{"compound": "In3GaAl2P6", "space_group": "Cm", "system": "neutral P on the Al site (P_Al) (site 2 of 2), 36-atom supercell, elemental reference states", "method": "DFT-r2SCAN", "E_form [eV]": 3.38}
{"compound": "FePt3Ni12", "space_group": "I4/mmm", "system": "neutral Ni vacancy (next to 8 Ni and 4 Pt), 32-atom cell, from the pure elements", "method": "DFT-PBEsol", "E_form [eV]": 1.48}
{"compound": "CaCu2GaGe", "space_group": "Imm2", "system": "neutral Ge on the Cu site (Ge_Cu) (5-fold site), 25-atom supercell, elemental reference states", "method": "MACE-MPA-0 (machine-learned potential)", "E_form [eV]": -0.26}
{"compound": "MgRh2PtB", "space_group": "P4/mmm", "system": "neutral B vacancy, 30-atom cell, from the pure elements", "method": "DFT-HSE06", "remark": "doubtful: it includes the strain energy of another functional's geometry", "E_form [eV]": 1.80}
{"compound": "Sr2Cu3NiAs4", "space_group": "P-4m2", "system": "neutral Ni on the Cu site (Ni_Cu) (4-fold site), 30-atom supercell, elemental reference states", "method": "DFT-HSE06", "remark": "doubtful: it includes the strain energy of another functional's geometry", "E_form [eV]": -0.13}
{"compound": "Ti10PdSb5", "space_group": "C2", "system": "neutral C interstitial, 32-atom cell, from the pure elements", "method": "DFT (LDA)", "remark": "doubtful: it includes the strain energy of another functional's geometry", "E_form [eV]": 0.73}
{"compound": "La2Co3PtAs4", "space_group": "P-4m2", "system": "neutral vacancy on the As sublattice (V_As) (site 3 of 3), 30-atom supercell, elemental reference states", "method": "DFT-r2SCAN", "E_form [eV]": 3.82}
{"compound": "BaLa2S4", "space_group": "Cmcm", "system": "neutral vacancy on the S sublattice (V_S) (next to 3 La), 28-atom supercell, elemental reference states", "method": "r2SCAN+D4", "E_form [eV]": 4.86}
{"compound": "IrCoPbO6", "space_group": "P312", "system": "neutral Pb interstitial (Pb_i), 27-atom supercell, elemental reference states", "method": "DFT-HSE06", "remark": "doubtful: it includes the strain energy of another functional's geometry", "E_form [eV]": -1.11}
{"compound": "CaLu2Po4", "space_group": "P2/m", "system": "neutral Lu vacancy (site 2 of 2), 28-atom cell, from the pure elements", "method": "r2SCAN+SOC", "remark": "doubtful: it includes the strain energy of another functional's geometry", "E_form [eV]": 3.12}
{"compound": "La4SnAsS2", "space_group": "P2/m", "system": "neutral vacancy on the La sublattice (V_La) (next to 1 As, 3 S and 2 Sn), 32-atom supercell, elemental reference states", "method": "DFT-r2SCAN", "E_form [eV]": 4.01}
{"compound": "HfTa5C6", "space_group": "P-3m1", "system": "neutral Ta on the Hf site (Ta_Hf), 48-atom supercell, elemental reference states", "method": "r2SCAN+SOC", "remark": "doubtful: it includes the strain energy of another functional's geometry", "E_form [eV]": 0.94}